At the PBEsol level, monoclinic Si$_{2}$PN$_{3}$ (P2$_{1}$, No. 4) (lattice parameters set to Ge$_{2}$PN$_{3}$ values) shows an electron effective mass m* of 0.75 m0.